Simulation summary

Compound & Space group & System & Theory & Minimum Zn–Zn nearest-neighbor distance [Å] & Smallest separation between any zinc atom and its nearest scandium neighbour [Å] & Smallest separation between any zinc atom and its nearest aluminum neighbour [Å] & Minimum Sc–Sc nearest-neighbor distance [Å] & Smallest separation between any scandium atom and its nearest aluminum neighbour [Å] & Minimum Al–Al nearest-neighbor distance [Å] \\
\hline
Al3Sc & Pm-3m & randomly placed Zn atoms on Al sites, 2.9 per 100 lattice sites, or 4% of the Al sites & DFT-PBEsol & 2.86 & 2.87 & 2.83 & 4.04 & 2.86 & 2.84 \\